First-principles data

the reaction Si2H6* → 2 SiH3* on Si-terminated NbSi2(10-12) precovered with 5.2 I per nm², 1.53 nm² cell by RPBE//rev-vdW-DF2 (remark: the layer rearranges into a higher form than its reference, and a lower one may exist; any barrier to entering the layer is left out; no saddle, and the path may rise further) => maximum energy along the proposed reaction path, relative to the gas-phase reactant 2.36 eV
(0001) face of beta-Si$_3$N$_4$ carrying 6.0 NH$_2$ sites and 6.0 NH sites per nm², band of the scissor of NH2 bonded to Si (3 modes per cell) at the reacting site before the step N-H* + SiPh(OMe)3 → N-SiPh(OMe)2* + MeOH, in-plane cell area of 1.5 nm² by r²SCAN+rVV10 (remark: not checked against measurements) => absolute IR intensity A per cell (E-field perpendicular to the surface) 94 km/mol